{"compound": "Y2O3(111) (bixbyite, fluorinated, bridging F at 3.1 nm⁻²)", "system": "surface Y atom (bonded to 5 O and F; 1.2 Å below the surface's top heavy atom; one of 7 alike)", "method": "r2SCAN on r2SCAN+rVV10 geometries", "Bader effective charge of yttrium in the ground state [e]": 2.24, "Bader charge on Y in the core-hole state, including the charge of the hole [e]": 2.56, "full span of initial-state Y 3d5/2 XPS shifts within the set of like atoms (highest − lowest) [eV]": 0.24}